DFT results

B11 TiAg, at 3 GPa / GGA-PBEsol / volume change: -2.307 %
BiSbSe3, 2D sheet, biaxially strained in plane by +3% / GGA-PBE / nearest-neighbor distance averaged over all atoms: 2.886 Å / out-of-plane distance between the outermost atoms: 6.782 Å / d_min(Se–first shell): 2.798 Å / longest Se–neighbour distance in the first coordination sphere: 3.098 Å